DFT results

[PBEsol] BeHg2ZnTe4 (R3m, No. 160) (remark: without LO-TO splitting): maximum zone-center phonon frequency (no LO-TO splitting) = 458 cm-1
[TM] Ag2AsS3 (Imm2, No. 44) (remark: doubtful: it relaxed to a cell whose proportions differ from the given one's by over 8%): formation energy per atom = -0.03 eV per atom